{"compound": "Ru3Rh", "space_group": "Pm-3m", "system": "+3% biaxial strain in the (110) plane, other dimensions held", "method": "PBEsol+SOC", "mean density of states in a window of roughly ±0.2 eV centred on EF [states/eV per atom]": 1.054, "mean carrier speed at the Fermi energy [10⁵ m/s]": 5.652}
{"compound": "orthorhombic Zr2Nb3CN4", "space_group": "Immm", "method": "PBEsol", "remark": "doubtful: the k-mesh, or the interpolation on it, may be too coarse", "mean density of states in a window of roughly ±0.2 eV centred on EF [states/eV per atom]": 0.418}
{"compound": "trigonal CrMoN2", "space_group": "P-3m1", "system": "+2.25% uniaxial strain along [1-100]", "method": "LDA", "mean density of states in a window of roughly ±0.2 eV centred on EF [states/eV per atom]": 0.669, "mean carrier speed at the Fermi energy [10⁵ m/s]": 4.361}
{"compound": "hexagonal tantalum monophosphide", "space_group": "P-6m2", "method": "PW91+SOC", "mean density of states in a window of roughly ±0.2 eV centred on EF [states/eV per atom]": 0.140}
{"compound": "rhombohedral elemental antimony", "space_group": "R-3m", "method": "LAK", "remark": "doubtful: the k-mesh, or the interpolation on it, may be too coarse", "mean density of states in a window of roughly ±0.2 eV centred on EF [states/eV per atom]": 0.052, "isotropically averaged Drude plasma energy [eV]": 1.989, "intraband plasma frequency ωp (E ∥ ab) [eV]": 2.173, "c-axis Drude plasma frequency [eV]": 1.556, "direction-averaged ρλ [10⁻¹⁶ Ω m²]": 101.1, "resistivity–mean free path product in the basal plane [10⁻¹⁶ Ω m²]": 89.57}
{"compound": "orthorhombic Hf2VCN2", "space_group": "Immm", "system": "+1.2% biaxial strain in the (001) plane", "method": "PBE", "remark": "doubtful", "mean density of states in a window of roughly ±0.2 eV centred on EF [states/eV per atom]": 0.478, "strain-induced change in total energy [meV/atom]": 5.421, "average in-plane normal stress (+ tensile, − compressive) [GPa]": 6.555}
{"compound": "B2 CoAl", "space_group": "Pm-3m", "system": "at 1.5 GPa", "method": "PBE", "mean density of states in a window of roughly ±0.2 eV centred on EF [states/eV per atom]": 0.422, "mean carrier speed at the Fermi energy [10⁵ m/s]": 2.864, "isotropically averaged Drude plasma energy [eV]": 3.978, "direction-averaged ρλ [10⁻¹⁶ Ω m²]": 17.13}
{"compound": "NbSnTe4", "space_group": "P3m1", "system": "+1.5% biaxial strain in the (0001) plane, other dimensions held", "method": "revPBE", "mean density of states in a window of roughly ±0.2 eV centred on EF [states/eV per atom]": 0.805}